{"formula": "ordered CSi0.5Ge1.5", "sg": "Cm, #8", "xc": "DFT-PBEsol", "D(E) averaged from about 0.2 eV below to about 0.2 eV above E_F [states/eV per atom]": 0.183}